Formula & Space group & Functional & Cell volume per atom [Å³/atom] \\
\hline
HfZrGe2O8 & I-4 & PBE & 11 \\